bare β-Si3N4(0001), surface N atom (bonded to 2 Si, and to Si of the adsorbate; 0.2 Å below the adsorbate-free surface's top heavy atom) beside reacted SiHCl3 (split into Cl2HSi (on N and Si) and Cl (on Si)), coverage 0.67 per nm² by r2SCAN+rVV10 (remark: the surface is metastable, as it has a lower form; other products may be lower) -> smallest bonded N–Si distance 1.75 Å, maximum N–Si bond length 1.77 Å, surface–adsorbate N–Si bond length 1.70 Å